Calculated properties

Task: estimate the DFT (PBEsol) result for NbW$_{2}$Mo$_{3}$ (C2/m) (+1.6% biaxial strain in the (010) plane).
Answer: volume per atom 16.1 A^3/atom